First-principles data

transition-state theory on r²SCAN+rVV10 run on clean W(110) surface, WCl5 adsorbed on a full inhibitor layer of butanethiol (bound by BuSH → C4H9S* + ½ H2; 6.1 per nm²), A = 1.48 nm², P = 10 Pa (remark: not checked against measurements; the adsorbed precursor is ionized, so this holds only at about one per cell; with estimated vibrations) finished: log10 of the equilibrium site occupancy (fraction of sites) by the intact molecule at 400 °C, neglecting reactions = -5.2